HSE06 predicts that As_Si–v_O in alpha-quartz SiO2 in P3221 (net spin 0 μB at charge +1 and 1 μB at charge 0, in a metastable form at charge +1) (remark: such values missed their lab check) has a PL band width W(0 K) for electron capture by the +1 state of 0.58 eV and a spectral width of the emission at T = 0 K (h⁺ capture, initial q = 0) of 0.58 eV.
DD-r2SCAN gives Te on O's site in monoclinic HfO2 in P21/c (on the O site with 4 Hf neighbours at a mean 2.20 Å, net spin 1 μB at charge +3 and 0 μB at charge +2, in a metastable form at charge +2) (remark: it has rearranged away from the named sites; one charge is never the lowest (negative U); the host also self-traps holes; such values missed their lab check) a spectral width of the emission at T = 0 K (h⁺ capture, initial q = +2) of 0.49 eV.